Simulation summary

r2SCAN gives Ag8Au4Bi [Pmm2] an avg. Bader charge (Ag) of 0.12 e, an avg. Bader charge (Au) of -0.31 e and an avg. Bader charge (Bi) of 0.25 e. r2SCAN gives TlC<sub>3</sub>H<sub>2</sub>Se [P-1, triclinic] an avg. Bader charge (Tl) of 0.57 e, an avg. Bader charge (C) of -0.11 e, an avg. Bader charge (H) of 0.05 e and an avg. Bader charge (Se) of -0.35 e. r2SCAN+rVV10 predicts that VTe<sub>2</sub> [C2/m, monoclinic] has an avg. Bader charge (V) of 1.12 e and an avg. Bader charge (Te) of -0.56 e. r2SCAN+rVV10 predicts that Bi<sub>3</sub>IrS<sub>6</sub> [P2<sub>1</sub>/m, monoclinic] has an avg. Bader charge (Bi) of 1.27 e, an avg. Bader charge (Ir) of 0.59 e and an avg. Bader charge (S) of -0.73 e. r2SCAN predicts that Zn8Ga [I4/mmm] has an avg. Bader charge (Zn) of 0.02 e and an avg. Bader charge (Ga) of -0.13 e. r2SCAN+rVV10 gives C<sub>18</sub>H<sub>10</sub>Br<sub>2</sub>Cl<sub>4</sub>N<sub>2</sub> [P2<sub>1</sub>/c, monoclinic] an avg. Bader charge (C) of 0.11 e, an avg. Bader charge (H) of 0.15 e, an avg. Bader charge (N) of -1.25 e, an avg. Bader charge (Br) of -0.11 e and an avg. Bader charge (Cl) of -0.20 e. r2SCAN gives Au<sub>8</sub>In [I4/mmm, tetragonal] an avg. Bader charge (Au) of -0.12 e and an avg. Bader charge (In) of 0.97 e. r2SCAN gives TaNbGaC [P6<sub>3</sub>mc, hexagonal] an avg. Bader charge (Ta) of 1.36 e, an avg. Bader charge (Nb) of 1.26 e, an avg. Bader charge (Ga) of -0.68 e and an avg. Bader charge (C) of -1.94 e. r2SCAN gives KH<sub>2</sub>AsO<sub>4</sub> [I-42d, tetragonal] an avg. Bader charge (K) of 0.89 e, an avg. Bader charge (H) of 0.65 e, an avg. Bader charge (As) of 2.82 e and an avg. Bader charge (O) of -1.25 e. r2SCAN predicts that KVTeO<sub>5</sub> [P2<sub>1</sub>/c, monoclinic] has an avg. Bader charge (K) of 0.88 e, an avg. Bader charge (V) of 2.23 e, an avg. Bader charge (Te) of 2.45 e and an avg. Bader charge (O) of -1.11 e. r2SCAN gives In<sub>5</sub>Ga [Cmmm, orthorhombic] an avg. Bader charge (In) of 0.03 e and an avg. Bader charge (Ga) of -0.14 e. r2SCAN predicts that LiEu<sub>3</sub>O<sub>4</sub> [Pnma, orthorhombic] has an avg. Bader charge (Li) of 0.87 e, an avg. Bader charge (Eu) of 1.68 e and an avg. Bader charge (O) of -1.47 e. r2SCAN predicts that Ti10GeSb6 [P-31m] has an avg. Bader charge (Ti) of 1.09 e, an avg. Bader charge (Ge) of -1.48 e and an avg. Bader charge (Sb) of -1.57 e. r2SCAN gives Sr3Au3In8 [C2/m] an avg. Bader charge (Sr) of 1.37 e, an avg. Bader charge (Au) of -1.18 e and an avg. Bader charge (In) of -0.07 e. r2SCAN predicts that Mg<sub>4</sub>SnN<sub>4</sub> [P-1, triclinic] has an avg. Bader charge (Mg) of 1.69 e, an avg. Bader charge (Sn) of 1.85 e and an avg. Bader charge (N) of -2.15 e. r2SCAN+rVV10 gives CsPuCl<sub>14</sub> [C2, monoclinic] an avg. Bader charge (Cs) of 0.89 e, an avg. Bader charge (Pu) of 2.28 e and an avg. Bader charge (Cl) of -0.23 e.